HSE06 predicts that Pd2 Sn3 Y3(10-10) (P-62m, hexagonal) (6.5 Å thick layer) has a calculated band gap of 0.0 eV.
PBEsol predicts that Al3 Pt4 Si1 Sr2 (C222, orthorhombic) has a lattice constant a of 6.167 Å, a lattice constant b of 6.179 Å and a lattice constant c of 9.982 Å.
r2SCAN gives Hf1 Mo2 Ta6(100) (C2/m, monoclinic) (9.8 Å thick layer) a surface energy of 3.2 J/m2.
r2SCAN predicts that S on the N site (S$_\text{N}$) (site 1 of 4) in ordered Hf$_{0.125}$Zr$_{0.875}$N (P-6m2, hexagonal) (x_S = 12.5%) has a lattice constant a of 3.211 Å, a lattice constant c of 22.73 Å, a mean distance from the doped site to its 6 nearest neighbours of 2.630 Å and a change in volume per atom of 5.718 %.
BEEF-vdW gives a (11-20)-oriented film of K1 Te2 Zr1 (~8 Å thick, indexed on the ordered crystal's axes, outermost K replaced by Cs) a work function of 3.2 eV.
vdW-DF-C09 gives a neutral Na-on-Ga antisite defect (Na$_\text{Ga}$) in Ga1 I4 Na3 (I4/mmm, tetragonal) (vs. pure elements, 32 atoms/cell) (remark: doubtful: it includes the strain energy of another functional's geometry) a defect formation energy of -1.9 eV.
PBEsol predicts that Ni on the Pd site (Ni$_\text{Pd}$) (next to 3 Ir and 9 Pd) in Ir2 Pd3 (R-3m, rhombohedral) (substituted fraction x = 1/21) has a density of states within about 0.4 eV of the Fermi level of 1.267 states/eV per atom.
LDA gives Mg1 Pb3 S2 Se2(10-10) (R-3m, rhombohedral) (5.9 Å thick layer) an electron affinity of 4.3 eV.
HSE06 gives a (110)-oriented film of Ca1 Mg1 Y2 (~8 Å thick, indexed on the ordered crystal's axes, outermost Ca replaced by Sr) a density of states within about 0.2 eV of the Fermi level of 1.008 states/eV per atom.
r2SCAN predicts that Cs2 Hg2 Sn1 Te4(010) (C2/m, monoclinic) (7.0 Å thick layer) has a surface energy of 0.2 J/m2.
PBEsol predicts that a neutral In-on-Cr antisite in CrIn2Se4 (Imma) (28-atom cell) has a density of states within about 0.4 eV of the Fermi level of 0.329 states/eV per atom, a spin polarisation near the Fermi level of -13.90 %, a net spin moment of the cell of 9.441 μB and a largest spin moment on one atom of 3.064 μB.
LDA predicts that a neutral missing Ni atom (V$_\text{Ni}$) in Al8 Ca1 Ni4 (C2/m, monoclinic) (vs. pure elements, 26 atoms/cell) (remark: doubtful: it includes the strain energy of another functional's geometry) has a defect formation energy of 2.3 eV.